Simulation summary

| Compound | Space group | Method | Result | measured |
|---|---|---|---|---|
| Na2S | R3m | r2SCAN+rVV10 | density 1.96 g/cm³; E_hull (compound itself excluded from the hull) 55 meV per atom; cohesive energy Ec 3.00 eV per atom | Na2S (C1, Fm-3m): density = 1.856 g/cm³; Na2S (Fm-3m): cohesive energy = 208 kcal/mol (298 K) |
| Li2AgGa3 | I41/amd | r2SCAN, for the best-conducting or the mean polarisation | lowest plasmon energy ħω_p (highest-conductivity or averaged polarization) 12.97 eV | - |